DFT results

formula	symmetry	system	method	remark	result	observed
Co2Ni2Cu	R3m	+1.5% biaxial strain in the (0001) plane	LDA	-	mean density of states in a window of roughly ±0.2 eV centred on EF 1.073 states/eV per atom; spin polarization around the Fermi energy -68.90 %; largest atomic spin magnetic moment 1.637 μ_B; strain energy 6.287 meV atom⁻¹	-
hexagonal VNb2CN2	#187	-	PBE	-	mean density of states in a window of roughly ±0.2 eV centred on EF 0.420 states/eV per atom	-
NiAs-type molybdenum mononitride	-	at 10 GPa	optB86b-vdW	-	mean density of states in a window of roughly ±0.2 eV centred on EF 0.463 states/eV per atom; mean Fermi velocity ⟨vF⟩ 7.001 10⁵ m/s	-
monoclinic Ag2In2Bi	#8	on the lattice of Ag2In2Sn	AM05	doubtful: the k-mesh, or the interpolation on it, may be too coarse	mean density of states in a window of roughly ±0.2 eV centred on EF 0.357 states/eV per atom	-
rhombohedral ReSTe	#160	-	r2SCAN	-	mean density of states in a window of roughly ±0.2 eV centred on EF 0.724 states/eV per atom; mean Fermi velocity ⟨vF⟩ 3.310 10⁵ m/s	-
tetragonal Pt5SbPb	#123	-	BLYP	-	mean density of states in a window of roughly ±0.2 eV centred on EF 0.684 states/eV per atom	-
hexagonal WHfS4	#187	-	MS2	-	mean density of states in a window of roughly ±0.2 eV centred on EF 0.219 states/eV per atom	-
rhombohedral LaNiO3	#167	-	r2SCAN	-	mean density of states in a window of roughly ±0.2 eV centred on EF 0.115 states/eV per atom; spin polarization around the Fermi energy 99.99 %; largest atomic spin magnetic moment 0.982 μ_B	-
Y2PdInSn4	P4/mmm	+3% uniaxial strain along [110]	PBEsol	-	mean density of states in a window of roughly ±0.2 eV centred on EF 0.499 states/eV per atom; strain energy 3.967 meV atom⁻¹; uniaxial stress σ (positive in tension) 1.885 GPa	-
Ga3BIn	Pm-3m	-	r2SCAN	-	mean density of states in a window of roughly ±0.2 eV centred on EF 0.442 states/eV per atom	-
TaSn2S6	P-3m1	-	LAK	-	mean density of states in a window of roughly ±0.2 eV centred on EF 0.245 states/eV per atom	-
MgCu2-type Pt2Y	-	-	PBE	-	mean density of states in a window of roughly ±0.2 eV centred on EF 0.582 states/eV per atom; isotropic shear modulus μ (Hill approximation) 78.67 GPa; Young's modulus E in the Hill approximation 204.3 GPa; elastic stiffness constant C11 248.7 GPa; elastic stiffness constant C12 129.2 GPa; elastic stiffness constant C44 94.59 GPa	-
V	Im-3m	-	SCAN	-	mean density of states in a window of roughly ±0.2 eV centred on EF 1.692 states/eV per atom; mean Fermi velocity ⟨vF⟩ 4.097 10⁵ m/s	-
monoclinic PtNi3Ge2Si2	#6	-	PBEsol	-	mean density of states in a window of roughly ±0.2 eV centred on EF 0.295 states/eV per atom	-
NbMoS3Se	P3m1	at 1 GPa	r2SCAN+D3(BJ)	-	mean density of states in a window of roughly ±0.2 eV centred on EF 0.436 states/eV per atom	-
monoclinic RuNiAl2	#4	-	PBEsol	-	mean density of states in a window of roughly ±0.2 eV centred on EF 0.476 states/eV per atom	-
Mn2Sb	P4/nmm	+2.25% shear strain between [001] and [110]	LDA	not the ground state	mean density of states in a window of roughly ±0.2 eV centred on EF 1.127 states/eV per atom; spin polarization around the Fermi energy 5.51 %; largest atomic spin magnetic moment 2.692 μ_B	unstrained Mn2Sb (Cu2Sb type, P4/nmm): ordered moment 2.13 μB (for Mn, site M(I))
tetragonal Cr2NiZn	#123	-	r2SCAN	not the ground state	mean density of states in a window of roughly ±0.2 eV centred on EF 1.047 states/eV per atom; mean Fermi velocity ⟨vF⟩ 2.629 10⁵ m/s; spin polarization around the Fermi energy 50.64 %; largest atomic spin magnetic moment 3.184 μ_B	-
HfZrTiN3	P3m1	+0.5% biaxial strain in the (0001) plane	PBEsol	-	mean density of states in a window of roughly ±0.2 eV centred on EF 0.341 states/eV per atom; strain energy 0.727 meV atom⁻¹; average in-plane stress (σxx + σyy)/2 (tensile > 0) 2.341 GPa	-
trigonal Ag2CuSb	#156	at 2.5 GPa	r2SCAN	-	mean density of states in a window of roughly ±0.2 eV centred on EF 0.344 states/eV per atom	-
cubic Li2AgCd	#216	-	rev-vdW-DF2	-	mean density of states in a window of roughly ±0.2 eV centred on EF 0.375 states/eV per atom; mean Fermi velocity ⟨vF⟩ 9.095 10⁵ m/s	-
trigonal HfMoCN	#156	-	PW91	-	mean density of states in a window of roughly ±0.2 eV centred on EF 0.369 states/eV per atom; mean Fermi velocity ⟨vF⟩ 3.823 10⁵ m/s	-
CrB-type CuZr	-	-	MS2	-	mean density of states in a window of roughly ±0.2 eV centred on EF 0.956 states/eV per atom; mean Fermi velocity ⟨vF⟩ 2.433 10⁵ m/s	-
tetragonal BiSbO4 (bismuth antimonate)	#115	at 15 GPa	r2SCAN	-	mean density of states in a window of roughly ±0.2 eV centred on EF 0.049 states/eV per atom	-
tetragonal CsRb	#123	+2% biaxial strain in the (100) plane	LDA	-	mean density of states in a window of roughly ±0.2 eV centred on EF 1.003 states/eV per atom; mean Fermi velocity ⟨vF⟩ 4.589 10⁵ m/s; strain energy 1.311 meV atom⁻¹; average in-plane stress (σxx + σyy)/2 (tensile > 0) 0.113 GPa	-
WMo3SeTe7	-	isolated sheet, +1% biaxial strain in its plane	PBEsol	-	mean density of states in a window of roughly ±0.2 eV centred on EF 0.290 states/eV per atom; strain energy 2.020 meV atom⁻¹; mean in-plane 2D stress (positive = tensile) 2.120 N/m	-
orthorhombic PtAgCuGa	#47	-	r2SCAN	-	mean density of states in a window of roughly ±0.2 eV centred on EF 0.367 states/eV per atom; mean Fermi velocity ⟨vF⟩ 7.333 10⁵ m/s	-
trigonal Nb2S3Te	#156	-	PBE+D3(BJ)	-	mean density of states in a window of roughly ±0.2 eV centred on EF 0.961 states/eV per atom	-
Pt3Fe2Ni	Pmm2	on the lattice of Mn3Fe2Ni	r2SCAN	-	mean density of states in a window of roughly ±0.2 eV centred on EF 0.685 states/eV per atom; spin polarization around the Fermi energy -6.34 %; largest atomic spin magnetic moment 2.731 μ_B	-
rhombohedral Pb2NCl	#166	-	PBE	-	mean density of states in a window of roughly ±0.2 eV centred on EF 0.114 states/eV per atom	-
MoTaSe4	-	sheet	r2SCAN	-	mean density of states in a window of roughly ±0.2 eV centred on EF 0.522 states/eV per atom	-
orthorhombic InAlBi2	#47	-	RPBE	-	mean density of states in a window of roughly ±0.2 eV centred on EF 0.452 states/eV per atom; mean Fermi velocity ⟨vF⟩ 9.619 10⁵ m/s	-